Task: estimate the scalar-relativistic PBE0 result for the isolated neutral Be–Sb diatomic system (lowest electronic state found, relative to the separated-atom limit) (remark: not checked against measurements).
Answer: interatomic potential at 0.9 Å 66.73 eV, interatomic potential at 1 Å 44.21 eV, interatomic potential at 1.1 Å 30.01 eV, interatomic potential at 1.2 Å 20.61 eV, interatomic potential at 1.3 Å 14.13 eV and interatomic potential at 1.4 Å 9.566 eV

Task: estimate the scalar-relativistic PBE0 result for the isolated neutral Ti–Xe diatomic system (lowest electronic state found, relative to the separated-atom limit) (remark: not checked against measurements).
Answer: interatomic potential at 1.2 Å 85.69 eV, interatomic potential at 1.3 Å 59.97 eV, interatomic potential at 1.4 Å 42.15 eV, interatomic potential at 1.5 Å 29.75 eV, interatomic potential at 1.6 Å 20.84 eV and interatomic potential at 1.8 Å 10.28 eV

Q: What does scalar-relativistic LDA give for the isolated neutral Ba–Hf diatomic system (lowest electronic state found, relative to the separated-atom limit) (remark: not checked against measurements)?
A: The interatomic potential at 0.9 Å is 473.4 eV and the interatomic potential at 1 Å is 301.8 eV.

Task: estimate the scalar-relativistic r²SCAN result for an isolated neutral Li–Li atom pair (lowest electronic state found, relative to the separated-atom limit) (remark: not checked against measurements).
Answer: interatomic potential at 0.6 Å 29.18 eV, interatomic potential at 0.7 Å 18.40 eV, interatomic potential at 0.8 Å 12.21 eV, interatomic potential at 0.9 Å 8.568 eV, interatomic potential at 1 Å 6.339 eV and interatomic potential at 1.1 Å 4.900 eV

Task: estimate the scalar-relativistic MP2 result for the isolated neutral He–Te diatomic system (lowest electronic state found, relative to the separated-atom limit) (remark: not checked against measurements).
Answer: interatomic potential at 0.1 Å 6963.7 eV, interatomic potential at 0.125 Å 4811.9 eV, interatomic potential at 0.15 Å 3514.2 eV, interatomic potential at 0.2 Å 2099.0 eV, interatomic potential at 0.25 Å 1354.8 eV and interatomic potential at 0.3 Å 905.6 eV

Task: estimate the scalar-relativistic r²SCAN result for the isolated neutral H–Co diatomic system (lowest electronic state found, relative to the separated-atom limit) (remark: not checked against measurements).
Answer: interatomic potential at 0.25 Å 395.7 eV and interatomic potential at 0.3 Å 257.5 eV

Q: What does scalar-relativistic ωB97M-V give for an isolated pair of neutral O and Co atoms (lowest electronic state found, relative to the separate atoms) (remark: not checked against measurements)?
A: The interatomic potential at 0.9 Å is 37.10 eV, the interatomic potential at 1 Å is 20.07 eV, the interatomic potential at 1.1 Å is 9.517 eV, the interatomic potential at 1.2 Å is 3.170 eV, the interatomic potential at 1.3 Å is -0.420 eV and the interatomic potential at 1.4 Å is -2.405 eV.

Task: estimate the scalar-relativistic Hartree-Fock result for the isolated neutral B–Lu diatomic system (lowest electronic state found, relative to the separated-atom limit) (remark: not checked against measurements).
Answer: interatomic potential at 0.15 Å 10516.4 eV, interatomic potential at 0.2 Å 5791.8 eV, interatomic potential at 0.25 Å 3503.0 eV, interatomic potential at 0.3 Å 2276.1 eV, interatomic potential at 0.35 Å 1544.4 eV and interatomic potential at 0.4 Å 1074.1 eV

Task: estimate the scalar-relativistic PBE0 result for an isolated pair of neutral Ar and W atoms (lowest electronic state found, relative to the separate atoms) (remark: not checked against measurements; lacks spin-orbit coupling, which matters here).
Answer: interatomic potential at 1 Å 142.8 eV, interatomic potential at 1.1 Å 93.28 eV, interatomic potential at 1.2 Å 62.25 eV, interatomic potential at 1.3 Å 41.71 eV, interatomic potential at 1.4 Å 27.98 eV and interatomic potential at 1.5 Å 18.79 eV

Q: What does scalar-relativistic LDA give for the isolated neutral Na–Cd diatomic system (lowest electronic state found, relative to the separated-atom limit) (remark: not checked against measurements)?
A: The interatomic potential at 1.1 Å is 60.07 eV, the interatomic potential at 1.2 Å is 38.76 eV, the interatomic potential at 1.3 Å is 25.46 eV, the interatomic potential at 1.4 Å is 17.09 eV, the interatomic potential at 1.5 Å is 11.66 eV and the interatomic potential at 1.6 Å is 8.089 eV.

Q: What does scalar-relativistic CCSD(T) give for the isolated neutral Be–Re diatomic system (lowest electronic state found, relative to the separated-atom limit) (remark: not checked against measurements; lacks spin-orbit coupling, which matters here)?
A: The interatomic potential at 0.7 Å is 160.0 eV, the interatomic potential at 0.8 Å is 96.72 eV, the interatomic potential at 0.9 Å is 59.23 eV, the interatomic potential at 1 Å is 37.19 eV, the interatomic potential at 1.1 Å is 23.66 eV and the interatomic potential at 1.2 Å is 15.21 eV.

Q: What does scalar-relativistic ωB97M-V give for the isolated neutral Al–Sn diatomic system (lowest electronic state found, relative to the separated-atom limit) (remark: not checked against measurements; the basis may hold a barely bound electron too tightly)?
A: The interatomic potential at 0.4 Å is 2315.6 eV.

Q: What does scalar-relativistic MP2 give for the isolated neutral C–Tc diatomic system (lowest electronic state found, relative to the separated-atom limit) (remark: not checked against measurements)?
A: The interatomic potential at 0.15 Å is 8533.9 eV, the interatomic potential at 0.2 Å is 5022.4 eV, the interatomic potential at 0.25 Å is 3220.1 eV, the interatomic potential at 0.3 Å is 2122.1 eV, the interatomic potential at 0.35 Å is 1441.6 eV and the interatomic potential at 0.4 Å is 1010.8 eV.

Task: estimate the scalar-relativistic PBE0 result for the isolated neutral N–Tl diatomic system (lowest electronic state found, relative to the separated-atom limit) (remark: not checked against measurements; lacks spin-orbit coupling, which matters here).
Answer: interatomic potential at 1.4 Å 7.966 eV, interatomic potential at 1.5 Å 4.282 eV, interatomic potential at 1.6 Å 2.130 eV, interatomic potential at 1.8 Å -0.418 eV and interatomic potential at 2 Å -1.312 eV

Task: estimate the scalar-relativistic r²SCAN result for the isolated neutral Os–Bi diatomic system (lowest electronic state found, relative to the separated-atom limit) (remark: not checked against measurements).
Answer: interatomic potential at 1 Å 376.9 eV and interatomic potential at 1.1 Å 242.1 eV

Task: estimate the scalar-relativistic Hartree-Fock result for the isolated neutral Cr–Ir diatomic system (lowest electronic state found, relative to the separated-atom limit) (remark: not checked against measurements; lacks spin-orbit coupling, which matters here).
Answer: interatomic potential at 1.6 Å 9.871 eV, interatomic potential at 1.8 Å 5.119 eV and interatomic potential at 2 Å 2.330 eV

Q: What does scalar-relativistic PBE0 give for the isolated neutral S–Xe diatomic system (lowest electronic state found, relative to the separated-atom limit) (remark: not checked against measurements)?
A: The interatomic potential at 0.25 Å is 8997.4 eV, the interatomic potential at 0.3 Å is 5998.4 eV, the interatomic potential at 0.35 Å is 4064.2 eV, the interatomic potential at 0.4 Å is 2851.9 eV, the interatomic potential at 0.45 Å is 2074.6 eV and the interatomic potential at 0.5 Å is 1559.0 eV.

Q: What does scalar-relativistic MP2 give for the isolated neutral V–Kr diatomic system (lowest electronic state found, relative to the separated-atom limit) (remark: not checked against measurements; less sure, as one determinant describes the pair poorly)?
A: The interatomic potential at 1.5 Å is 17.21 eV.

Q: What does scalar-relativistic CCSD(T) give for the isolated neutral H–Pt diatomic system (lowest electronic state found, relative to the separated-atom limit) (remark: not checked against measurements)?
A: The interatomic potential at 0.07 Å is 8430.9 eV, the interatomic potential at 0.1 Å is 4795.4 eV, the interatomic potential at 0.125 Å is 3275.5 eV, the interatomic potential at 0.15 Å is 2337.2 eV, the interatomic potential at 0.2 Å is 1294.5 eV and the interatomic potential at 0.25 Å is 788.2 eV.

Q: What does scalar-relativistic MP2 give for the isolated neutral Li–Re diatomic system (lowest electronic state found, relative to the separated-atom limit) (remark: not checked against measurements)?
A: The interatomic potential at 0.4 Å is 701.8 eV, the interatomic potential at 0.45 Å is 502.6 eV, the interatomic potential at 0.5 Å is 366.6 eV and the interatomic potential at 0.6 Å is 205.6 eV.

Task: estimate the scalar-relativistic MP2 result for the isolated neutral Na–Au diatomic system (lowest electronic state found, relative to the separated-atom limit) (remark: not checked against measurements).
Answer: interatomic potential at 0.5 Å 1306.0 eV, interatomic potential at 0.6 Å 725.3 eV, interatomic potential at 0.7 Å 428.3 eV, interatomic potential at 0.8 Å 263.2 eV, interatomic potential at 0.9 Å 166.3 eV and interatomic potential at 1 Å 107.0 eV

Task: estimate the scalar-relativistic ωB97M-V result for the isolated neutral F–La diatomic system (lowest electronic state found, relative to the separated-atom limit) (remark: not checked against measurements).
Answer: interatomic potential at 1.2 Å 20.47 eV, interatomic potential at 1.3 Å 10.00 eV, interatomic potential at 1.4 Å 3.439 eV, interatomic potential at 1.5 Å -0.785 eV and interatomic potential at 1.6 Å -3.513 eV

Q: What does scalar-relativistic LDA give for the isolated neutral Zn–I diatomic system (lowest electronic state found, relative to the separated-atom limit) (remark: not checked against measurements)?
A: The interatomic potential at 0.3 Å is 9576.6 eV, the interatomic potential at 0.35 Å is 6441.4 eV, the interatomic potential at 0.4 Å is 4536.2 eV, the interatomic potential at 0.45 Å is 3207.6 eV, the interatomic potential at 0.5 Å is 2290.3 eV and the interatomic potential at 0.6 Å is 1259.9 eV.

Q: What does scalar-relativistic ωB97M-V give for the isolated neutral Ar–Fe diatomic system (lowest electronic state found, relative to the separated-atom limit) (remark: not checked against measurements)?
A: The interatomic potential at 1.8 Å is 3.254 eV, the interatomic potential at 2 Å is 1.699 eV, the interatomic potential at 2.2 Å is 1.017 eV, the interatomic potential at 2.4 Å is 0.671 eV, the interatomic potential at 2.6 Å is 0.431 eV and the interatomic potential at 2.8 Å is 0.265 eV.